Computed values

## (0 1 0) Sc2S2Te surface [Immm], thickness t = 5.1 Å
PBEsol results
valence band maximum below the vacuum level: 5.6 eV